{"compound": "Ti2PtPdGa2", "space_group": "P-6m2, #187", "system": "Pb dopant on a Ga site (PbGa) (next to 3 Pd, 2 Pt and 6 Ti), 1 in 12", "method": "OFR2", "remark": "doubtful: it includes the strain energy of another functional's geometry", "substitution energy [eV]": 1.5}
{"compound": "Ti3TaAl4", "space_group": "P4/mmm, #123", "system": "Si dopant on an Al site (SiAl) (next to 4 Al and 8 Ti), 1 in 16", "method": "r2SCAN", "substitution energy [eV]": -0.3}
{"compound": "Zr6AuSn", "space_group": "Pm-3, #200", "system": "Bi dopant on a Sn site (BiSn), 1 in 4", "method": "PBEsol", "substitution energy [eV]": 0.7}
{"compound": "Ga8PAs5Sb2", "space_group": "Pmm2, #25", "system": "Bi dopant on an As site (BiAs) (site 2 of 3), 1 in 10", "method": "PBEsol", "substitution energy [eV]": 1.0}